DFT results

Within DFT-PBEsol, alpha-Ta2C (P-3m1) (-1.5% biaxial strain in the (0001) plane, other dimensions held) is found to have an energy relative to the unstrained structure of 13.42 meV per atom and a mean in-plane normal stress in the tension-positive convention of -10.69 GPa.
Within DFT-PBE, GeSi2 (P3m1, no. 156) (-3% uniaxial strain along [0001], other dimensions held) is found to have an energy relative to the unstrained structure of 10.91 meV per atom and an applied uniaxial stress (σ > 0 for tension) of -5.460 GPa.